When tetragonal Al2 Cu2 Ni1 Pt1 Ti2 [P-4m2] is calculated with vdW-DF, the theoretical electronic band gap is 0.0 eV.
We ran DD-RSH-CAM on monoclinic O9 P2 Ti2 [P21/c] (-1.6% axial strain in the [010] direction) and found that its theoretical electronic band gap is 7.5 eV.
When rhombohedral ordered Sn0.1875Ge0.75Si0.0625 [R3m] (+1.6% (0001) biaxial strain, out-of-plane dimension fixed) is calculated with HSE06, the theoretical electronic band gap is 0.0 eV.
When tetragonal Co1 Pt2 Sc3 [P4/mmm] (under biaxial strain of -1.5% in the (001) plane) is calculated with r2SCAN+SOC, the theoretical electronic band gap is 0.0 eV.
We ran PBEsol+SOC on tetragonal Fe1 Ni1 Pt6 [I4/mmm] and found that its theoretical electronic band gap is 0.0 eV.
Experimentally, unstrained WO3 (P21/c) has a band gap of 2.76 eV. When tetragonal WO3 [P4/ncc] (+2.4% axial strain in the [100] direction) is calculated with HSE06, the theoretical electronic band gap is 1.6 eV.
We ran HSE06 on monoclinic ordered Ge0.75Si0.25 [P21/m] (under biaxial strain of +1% in the (001) plane) and found that its theoretical electronic band gap is 0.5 eV.
When monoclinic Ag2 Ir1 Mn3 [Pm] (under biaxial strain of -2% in the (001) plane) is calculated with HSE06, the theoretical electronic band gap is 0.0 eV.
When tetragonal Ge1 O4 Ti1 [I-4] (in the unit cell of SiGeO4) is calculated with optB86b-vdW, the theoretical electronic band gap is 4.0 eV.
We ran rMS-RPBEl on tetragonal Bi2 Eu2 O1 Yb2 [I4/mmm] (under biaxial strain of +4.5% in the (001) plane) (remark: 4f levels left out) and found that its theoretical electronic band gap is 0.0 eV.
We ran r2SCAN on hexagonal Se1 Te1 Tl1 Y1 [P-6m2] and found that its theoretical electronic band gap is 1.2 eV.
When cubic Co2 Mn1 Pb1 [Fm-3m] (+1.5% axial strain in the [001] direction) is calculated with LDA, the theoretical electronic band gap is 0.0 eV.